DFT results

- B$_{2}$NP [P3m1, #156], neutral phosphorus-on-nitrogen antisite defect (P$_{N}$), calculated in a cell of 36 atoms: DFT (PBEsol) mean radial displacement of the defect's first coordination shell (positive outward) 0.240 Å, max. displacement of host atoms 0.262 Å
- BaAgAs [P63/mmc], neutral Ba vacancy, 24-atom cell: DFT (r2SCAN) mean radial displacement of the defect's first coordination shell (positive outward) -0.028 Å, max. displacement of host atoms 0.116 Å